DFT results

formula & space group & theory & formation energy [eV/atom] \\
\hline
BiSc3N4 & C2/m & GGA-PBEsol & -1.29 \\
Hg2Zn4Se3Te3 & P3m1 & RPBE+D4+SOC & -0.31 \\
Cu2 Li1 Na1 Se2 & #71 & MACE-MPA-0 (machine-learned potential) & -0.54 \\
C7 Ge1 & #215 & GGA-PBE & 0.70 \\